First-principles data

## (010)-oriented orthorhombic Co$_{2}$MoTi$_{3}$Si$_{3}$ surface [Amm2, No. 38], 21.5 Å thick film
DFT (r2SCAN) results
DOS near E$_{F}$ (about ±0.2 eV): 0.630 states/eV per atom

## Ag$_{4}$Au, (110) surface slab, ~9 Å slab cut parallel to {210} of the cubic parent structure, with In occupying the outermost Ag sites
hybrid DFT (HSE06) results
remark: doubtful
DOS near E$_{F}$ (about ±0.2 eV): 0.366 states/eV per atom

## (010)-oriented orthorhombic Rh$_{3}$GeBi$_{2}$ surface [Cmc2$_{1}$, No. 36], 10.1 Å thick film
optB88-vdW results
remark: doubtful: the cell, or its vacuum, may be too small for this result
DOS near E$_{F}$ (about ±0.2 eV): 0.531 states/eV per atom

## Co7Pt3 [C2/m], (100) surface, 12.8 Å film
DFT (r2SCAN) results
DOS near E$_{F}$ (about ±0.2 eV): 0.823 states/eV per atom
spin polarization near E$_{F}$: -69.44 %
maximum spin magnetic moment on a single atom: 2.172 μ_B

## Hf4VC5 [I4/mmm], (110) surface, 9.1 Å film
vdW-DF3-opt2 results
DOS near E$_{F}$ (about ±0.2 eV): 0.251 states/eV per atom

## (001)-oriented monoclinic IrZr$_{2}$P surface [P2$_{1}$/m, No. 11], 21.2 Å thick film
DFT (r2SCAN) results
DOS near E$_{F}$ (about ±0.2 eV): 0.611 states/eV per atom

## (100)-oriented tetragonal RuSrSi$_{3}$ surface [I4mm, No. 107], 4.2 Å thick film
HSEsol results
DOS near E$_{F}$ (about ±0.2 eV): 0.535 states/eV per atom

## (10$\bar{1}$0)-oriented hexagonal AgHf$_{6}$Sb$_{2}$ surface [P$\bar{6}$2m, No. 189], 6.7 Å thick film
hybrid DFT (HSE06) results
DOS near E$_{F}$ (about ±0.2 eV): 0.859 states/eV per atom

## (0001)-oriented trigonal Au$_{2}$Pt$_{7}$ surface [P$\bar{3}$1m, No. 162], 20.6 Å thick film
vdW-DF-C09 results
DOS near E$_{F}$ (about ±0.2 eV): 1.413 states/eV per atom

## tetragonal Mn$_{3}$Cr$_{2}$V [P4/mmm, No. 123]
BEEF-vdW results
DOS near E$_{F}$ (about ±0.2 eV): 1.379 states/eV per atom

## tetragonal ZnCrZr$_{2}$ [P4/mmm, No. 123]
DFT-PBEsol results
DOS near E$_{F}$ (about ±0.2 eV): 1.062 states/eV per atom
Fermi-surface average of v$_{F}$: 2.948 10⁵ m/s
G$_{H}$: 32.83 GPa
polycrystalline Young's modulus (Hill): 90.72 GPa
stiffness matrix element C11: 200.1 GPa
stiffness matrix element C12: 104.0 GPa

## Cr3Co, (001) film, about 8 Å thick ({110} on the underlying cubic axes), with Cu for the outermost Co
DFT (LDA) results
remark: doubtful
DOS near E$_{F}$ (about ±0.2 eV): 1.107 states/eV per atom
spin polarization near E$_{F}$: 29.23 %
maximum spin magnetic moment on a single atom: 1.962 μ_B

## (110)-oriented tetragonal AlGa$_{2}$Co$_{3}$ surface [P4/mmm, No. 123], 6.0 Å thick film
hybrid DFT (HSE06) results
DOS near E$_{F}$ (about ±0.2 eV): 0.367 states/eV per atom

## CoPd [P-6m2]
DFT (r2SCAN) results
DOS near E$_{F}$ (about ±0.2 eV): 0.849 states/eV per atom
spin polarization near E$_{F}$: -68.85 %
maximum spin magnetic moment on a single atom: 2.224 μ_B
observed: CoPd (phase not stated): ordered moment 1.97 μB (for Co, neutron diffraction)

## orthorhombic AuSr$_{2}$ [Pnnm, No. 58]
BLYP results
DOS near E$_{F}$ (about ±0.2 eV): 0.598 states/eV per atom

## monoclinic Al$_{3}$Pt$_{2}$La$_{2}$Mg [Cm, No. 8]
DFT-PBEsol results
DOS near E$_{F}$ (about ±0.2 eV): 0.658 states/eV per atom
G$_{H}$: 31.58 GPa
polycrystalline Young's modulus (Hill): 83.46 GPa
VRH Poisson's ratio: 0.322
longitudinal sound velocity v$_{l}$ (polycrystalline): 3.950 km s⁻¹
v$_{t}$ (polycrystal): 2.026 km s⁻¹